formula & system & method & remark & ⁶⁷Zn NQCC (C_Q) [MHz] \\
\hline
a-GaZnO (Ga:Zn = 1:5) & Zn atom (bonded to 4 O; 2.97 Å from the defect) at interstitial H (charge -1; as H on metal; nearest metals Zn at 1.6 Å, Zn at 1.7 Å, Zn at 2.7 Å, Zn at 2.9 Å and Zn at 3.0 Å) & HSE06 on r2SCAN geometries & such values missed their lab check; a learned potential made the glass; usually not the lowest form at this charge; includes a lasting rearrangement of the glass & -16.6 \\
a-InZnO (In:Zn = 1:5) & Zn atom (bonded to 4 O; 3.68 Å from the defect) at an O vacancy holding one H (charge -1; as H on metal; the missing O was bonded to 4 Zn; nearest metals Zn at 1.9 Å, Zn at 1.9 Å, Zn at 2.0 Å, Zn at 2.5 Å and In at 3.0 Å) & LAK on r2SCAN geometries & such values missed their lab check; a learned potential made the glass; it may ionize in a larger cell; metals trap two of the electrons, and in HSE06 such forms are almost never as stable as charge +1; the sign means little, as η is near 1 & -16.4 \\